DFT results

Task: estimate the HSE06 result for a defect pair of a N vacancy defect and Si on the B site (Vac_N–Si_B) in h-boron nitride (at the measured lattice, charge -1, spin 1/2, about C2 symmetry, nucleus: B with 3 N at 1.42 to 1.44 Å, 2.68 Å from the atom with the most spin, mean of 2 alike) (remark: in a test radical the isotropic part was over 25% off the all-electron value).
Answer: smallest-magnitude principal value of the ¹¹B hyperfine tensor -0.21 MHz, principal ¹¹B hyperfine coupling constant with the second-largest absolute value 1.25 MHz, largest-magnitude principal value of A(¹¹B) 3.61 MHz and part of the ¹¹B hyperfine constant a_iso due to core-electron spin polarization -1.73 MHz